{"formula": "CH3CH(CH3)OH* dissociation to CH3C(CH3)OH* + H* on O/Mo(110) with 10.7 O atoms/nm²", "case": "1.12 nm² cell", "xc": "harmonic transition-state theory on r2SCAN+rVV10//rev-vdW-DF2", "remark": "the same calculation in rev-vdW-DF2 missed its lab check on clean surfaces' barriers; the layer has a lower arrangement that the search missed; any barrier to entering the layer is left out; may be too fast, as any rise to the separated fragments isn't counted", "log10(s_r) at 300 °C, with s_r the reactive sticking coefficient without blocking by the layer": -3.6}
{"formula": "reaction Ir(CH2CHCHCH2)(Cp)* → Ir(CH2CHCCH2)(Cp)* + H* on Ir(111) precovered with 5.6 NH per nm²", "case": "1.61 nm² cell", "xc": "harmonic transition-state theory on optB88-vdW//rev-vdW-DF2", "remark": "the same calculation in rev-vdW-DF2 missed its lab check on clean surfaces' barriers; the layer has a lower arrangement that the search missed; counts from the reactant's rearranged layer; the top may be too high, as its layer is in a higher form than the reactant's; the search may have missed a lower arrangement of the layer; any barrier to entering the layer is left out; may be too fast, as any rise to the separated fragments isn't counted", "log10(s_r) at 300 °C, with s_r the reactive sticking coefficient without blocking by the layer": -5.8}
{"formula": "CH3OH(ad) → CH2OH(ad) + H(ad) on Cp/Ru(10-15) (Cp precoverage 1.8 × 10¹⁴ cm⁻²)", "case": "1.69 nm² cell", "xc": "harmonic transition-state theory on RPBE//rev-vdW-DF2", "remark": "the barrier may be too high, as the path starts above the reactants' lowest state; any barrier to entering the layer is left out", "log10(s_r) at 300 °C, with s_r the reactive sticking coefficient without blocking by the layer": -8.7}